DFT results

rhombohedral GeBi2Te4 (R-3m, no. 166), Gd_Bi center, 1-in-8 replacement | rVV10 | net spin moment of the cell 7 μB | largest spin moment on one atom 6.957 μB
melilite-type V2CoK2O7, neutral Va_O center (next to 1 Co and 1 V), 24-atom host supercell | PBEsol | net spin moment of the cell 4 μB | largest spin moment on one atom 2.240 μB
cubic CrInCs2I6 (Fm-3m, no. 225), neutral Vac_In center, 40-atom host supercell | r2SCAN+rVV10 (remark: not the ground state; doubtful: the moment doesn't fit the electron count, so bands are partly filled on this k-mesh) | net spin moment of the cell 12.25 μB | largest spin moment on one atom 3.309 μB
monoclinic Ti3PbO7 (P2_1/m, no. 11), Sc_Ti center (site 3 of 3), 1-in-12 replacement | PBEsol (remark: doubtful: the moment doesn't fit the electron count, so bands are partly filled on this k-mesh) | net spin moment of the cell 0.556 μB | largest spin moment on one atom 0.059 μB
orthorhombic V2Mg3O8 (Cmce, no. 64), Ga_Mg center (site 2 of 2), 1-in-6 replacement | v2-sregTM | net spin moment of the cell 1.005 μB | largest spin moment on one atom 0.407 μB
cubic CrRb2F6 (Fm-3m, no. 225), neutral Vac_F center, 36-atom host supercell | HISS | net spin moment of the cell 9 μB | largest spin moment on one atom 2.475 μB
monoclinic MoSrO4 (C2/c, no. 15), Zr_Mo center, 1-in-4 replacement | r2SCAN | net spin moment of the cell 2 μB | largest spin moment on one atom 0.621 μB
orthorhombic GaV2Ti2S8 (Imm2, no. 44), Hf_Ti center, 1-in-4 replacement | HSEsol (remark: doubtful: the run may have ended in a false, metastable or unconverged electronic or spin state) | net spin moment of the cell 4 μB | largest spin moment on one atom 1.251 μB
defect chalcopyrite Al2HgS4, Cd_Al center (site 1 of 2), 1-in-10 replacement | r2SCAN | net spin moment of the cell 1 μB | largest spin moment on one atom 0.100 μB
trigonal Mg2CaS3 (P-3m1, no. 164), neutral Cu_i center, 24-atom host supercell | PBEsol+U (remark: doubtful) | net spin moment of the cell 0.003 μB | largest spin moment on one atom 0.000 μB
MoInF6 (R-3), W substituting for Mo, 1 in 4 | PBEsol | net spin moment of the cell 6 μB | largest spin moment on one atom 1.896 μB
monoclinic Al3LaO6 (C2/c, no. 15), Sr_La center, 1-in-4 replacement | r2SCAN+D3(BJ) | net spin moment of the cell 1 μB | largest spin moment on one atom 0.369 μB
UPTe (I4/mmm), Se substituting for P, 1 in 10 | HSEsol | net spin moment of the cell 20.42 μB | largest spin moment on one atom 1.957 μB
triclinic Sn3PO4F3 (P1, no. 1), H_O center (1-fold site), 1-in-12 replacement | r2SCAN | net spin moment of the cell 1 μB | largest spin moment on one atom 0.045 μB
cubic FeFr3F6 (Fm-3m, no. 225), Mn_Fe center, 1-in-4 replacement | HSE06 | net spin moment of the cell 19 μB | largest spin moment on one atom 4.354 μB
orthorhombic CuC2N3 (Cmcm, no. 63), Ir_Cu center, doped with 16.7% iridium | r2SCAN+D3(BJ) | net spin moment of the cell 2 μB | largest spin moment on one atom 0.914 μB
tetragonal FeF3 (I4_1/amd, no. 141), Mn_Fe center, 1-in-8 replacement | r2SCAN | net spin moment of the cell 1 μB | largest spin moment on one atom 4.155 μB
tetragonal MoZrBa2O6 (I4/mmm, no. 139), neutral Vac_Ba center, 30-atom host supercell | HSE06 (remark: doubtful) | net spin moment of the cell 0.000 μB | largest spin moment on one atom 1.558 μB
monoclinic CdCu2GeSe3Te (Cm, no. 8), Bi_Te center, 1-in-4 replacement | r2SCAN+D3(BJ)-ATM | net spin moment of the cell 0.926 μB | largest spin moment on one atom 0.169 μB
monoclinic ordered Hf0.5Zr0.5S1.75Te0.25 (Pm, no. 6), vanadium dopant on a zirconium site (next to 4 S and 2 Te), 1-in-4 replacement | HISS | net spin moment of the cell 1.672 μB | largest spin moment on one atom 1.832 μB
YCuF6 (R-3), Zn substituting for Cu, 1 in 4 | PBEsol (remark: doubtful: the moment doesn't fit the electron count, so bands are partly filled on this k-mesh) | net spin moment of the cell 6.563 μB | largest spin moment on one atom 1.111 μB
monoclinic In2Rb2As2O (C2/m, no. 12), N_O center, 1-in-4 replacement | r2SCAN | net spin moment of the cell 1 μB | largest spin moment on one atom 0.544 μB
spinel Co2CuO4, neutral Vac_Co center, 28-atom host supercell | HSE12s | net spin moment of the cell 7 μB | largest spin moment on one atom 0.868 μB
rhombohedral Al2Ga5As6Sb (R3m, no. 160), neutral Sb_i center, 42-atom host supercell | PBEsol+D3(BJ) (remark: doubtful: the moment doesn't fit the electron count, so bands are partly filled on this k-mesh) | net spin moment of the cell 0.501 μB | largest spin moment on one atom 0.095 μB
HP3-SiS2, Ir_Si center, 1-in-8 replacement | MVS | net spin moment of the cell 1 μB | largest spin moment on one atom 0.609 μB
tetragonal In3Sc2YN6 (P4/mmm, no. 123), neutral Vac_In center (site 2 of 2), 48-atom host supercell | r2SCAN (remark: doubtful: the moment doesn't fit the electron count, so bands are partly filled on this k-mesh) | net spin moment of the cell 2.562 μB | largest spin moment on one atom 0.281 μB
cubic IrAsTe (P2_13, no. 198), neutral Ir_Te center, 48-atom host supercell | r2SCAN | net spin moment of the cell 1 μB | largest spin moment on one atom 0.441 μB
zinc-blende BP (F-43m), Te substituting for B, 1 in 27 | PBEsol (remark: doubtful: the moment doesn't fit the electron count, so bands are partly filled on this k-mesh) | net spin moment of the cell 0.615 μB | largest spin moment on one atom 0.042 μB
alpha-SrSiO3, Nb_Si center (site 2 of 2), 1-in-6 replacement | r2SCAN+rVV10 | net spin moment of the cell 1 μB | largest spin moment on one atom 0.432 μB
trigonal Cs3Sb2Cl9 (P-3m1, no. 164), Hg_Sb center, 1-in-4 replacement | DD-r2SCANH (remark: doubtful: the k-mesh, or the interpolation on it, may be too coarse) | net spin moment of the cell 1 μB | largest spin moment on one atom 0.181 μB
ZrV2O7 (Pa-3), Bi substituting for Zr, 1 in 4 | r2SCAN | net spin moment of the cell 1 μB | largest spin moment on one atom 0.169 μB
rhombohedral In4MnMgSe8 (R3m, no. 160), Bi_Se center (next to 3 In and 1 Mg), 1-in-16 replacement | HSE06 (remark: not the ground state) | net spin moment of the cell 9.232 μB | largest spin moment on one atom 4.609 μB